{"compound": "Zn2SSe", "space_group": "P-4m2", "system": "under +3% of biaxial strain in the (001) plane", "method": "DFT (PBE)", "lattice parameter a [Å]": 4.073, "c [Å]": 5.375}